DFT results

the gas-phase protolysis B(CH3)(OCH3)2 + CH3OH → B(OCH3)3 + CH4 by ωB97X-D3(BJ) => bond length r(B–C) (reactant 1, reacting bond) 1.58 angstrom, first-reactant Mayer bond order for the B–C bond that undergoes reaction 1.20, Hirshfeld stockholder charge of the first reactant's boron atom 0.26 e, bond distance d(H–O) (reactant 2, reacting bond) 0.96 angstrom, BO_Mayer(H–O) of the reacting bond in reactant 2 0.98
intermediate of the gas-phase ligand exchange Ru(CH2CHCH2)2(cod) + BH3 → RuH(CH2CHCH2)(cod) + BH2CH2CHCH2, singlet, with both the old and the new bonds; cod: 1,5-cyclooctadiene by ωB97X-D3(BJ) => r_B–C (bond formed during the reaction) 1.62 angstrom, B-C MBO (bond formed on reaction) 0.99